First-principles data

r2SCAN+SOC run on rhombohedral HfSnS2 [R-3m] (remark: doubtful: it includes the strain energy of another functional's geometry) finished: ΔHf = -1.23 eV/atom
SG4 run on tetragonal SnGe7 [P-4m2], neutral tin vacancy (V(Sn)), 32-site supercell finished: computed gap between the highest occupied and lowest unoccupied levels = 0.000 eV
r2SCAN run on Cd4ZnSe2Te3 [Imm2], (010) surface, 8.8 Å film finished: computed band gap = 1.68 eV
HSE06 run on tetragonal trititanium aluminide [I4/mmm], neutral interstitial boron atom (B(i)), supercell of 36 atoms, under titanium-rich conditions (remark: doubtful: it includes the strain energy of another functional's geometry) finished: E_f = -0.38 eV
PBEsol run on MgPdAu6 [Fmmm], (110) surface, 7.0 Å film finished: surface formation energy = 1.07 J/m^2
PBEsol run on hexagonal cesium nickel bromide [P6_3/mmc], (11-20) surface, 14.8 Å thick film finished: maximum local spin moment = 1.372 Bohr magnetons
r2SCAN run on cubic Ti4Co7Ge6 [Im-3m], substitutional arsenic impurity at the cobalt site (As(Co)) (6-fold site), substitution level 1/14 finished: average DOS within approximately ±0.4 eV of the Fermi level = 0.617 states/eV per atom, DOS spin polarization near EF = -4.61 %, maximum local spin moment = 1.323 Bohr magnetons
HSE06 run on IrIn2, (110) film, about 9 Å thick, with Mg for the outermost In (remark: doubtful) finished: average DOS within approximately ±0.2 eV of the Fermi level = 0.379 states/eV per atom
PBEsol run on hexagonal HfPtAl [P-62c], neutral hafnium vacancy (V(Hf)), 36-atom supercell, referenced to the pure elements finished: E_f = 3.37 eV
PET-OMat-S (machine-learned potential) run on hexagonal Pt5Ni [P-62m], (10-10) surface, 8.1 Å thick film finished: surface formation energy = 1.93 J/m^2
r2SCAN-L run on La2RuZn3 [R-3m], neutral La vacancy, 24-atom cell, from the pure elements (remark: doubtful: it includes the strain energy of another functional's geometry) finished: E_f = 0.73 eV
HSE06 run on orthorhombic TaRhP [Pnma], substitutional sulfur impurity at the phosphorus site (S(P)), substitution level 1/8 finished: average DOS within approximately ±0.4 eV of the Fermi level = 0.387 states/eV per atom
HSE06 run on tetragonal Nb2W [I4/mmm], (001) surface, 19.4 Å thick film finished: average DOS within approximately ±0.2 eV of the Fermi level = 0.754 states/eV per atom
r2SCAN run on Zr3N2 [C2/m], Ti substituting for Zr (site 1 of 2), 1 in 21 finished: substitution energy = 0.56 eV
SevenNet-0+D3(BJ) (machine-learned potential) run on monoclinic cesium tetrafluoroantimonate(III) [C2], (100) surface, 15.1 Å thick film finished: surface formation energy = 0.21 J/m^2
PBEsol run on MoPt3Ni3 [P63/m] finished: volume = 13.1 Å³/atom